Calculated properties

Substitutional beryllium on the bismuth site (Be(Bi)) (3-fold site) in laitakarite (Bi₄Se₃) (1 out of 16) was studied in r2SCAN+D3(BJ), where its energy of substitution equals 2.08 eV.
Within DFT (PBEsol), Ge substituting for Sb (site 2 of 2) in RbKSb2S4 [C2] (1 in 8) is found to have an energy of substitution of 0.59 eV.